{"compound": "HfTi2VO8", "space_group": "Pm", "system": "+2.4% uniaxial strain along [100], other dimensions held", "method": "LDA", "maximum spin magnetic moment on a single atom [Bohr magnetons]": 0.940}
{"compound": "Fe6TeSe5", "space_group": "R3", "system": "4 GPa", "method": "LDA", "maximum spin magnetic moment on a single atom [Bohr magnetons]": 2.773}
{"compound": "MgAgVO4", "space_group": "Pnma", "method": "r2SCAN", "maximum spin magnetic moment on a single atom [Bohr magnetons]": 0.000}
{"compound": "EuPbSeTe", "space_group": "R3m", "method": "r2SCAN+rVV10", "maximum spin magnetic moment on a single atom [Bohr magnetons]": 6.555}
{"compound": "NaFe2Ge3O9", "space_group": "P-1", "method": "PBE+U", "maximum spin magnetic moment on a single atom [Bohr magnetons]": 4.280}
{"compound": "NiO8Cl2", "system": "2D sheet", "method": "PBEsol+U", "maximum spin magnetic moment on a single atom [Bohr magnetons]": 1.723}
{"compound": "WVO4", "space_group": "Pnc2", "method": "PBEsol", "remark": "doubtful", "maximum spin magnetic moment on a single atom [Bohr magnetons]": 1.376}
{"compound": "PbVO3", "space_group": "P4mm", "system": "spins alternating (110) planes", "method": "PBE", "maximum spin magnetic moment on a single atom [Bohr magnetons]": 1.039}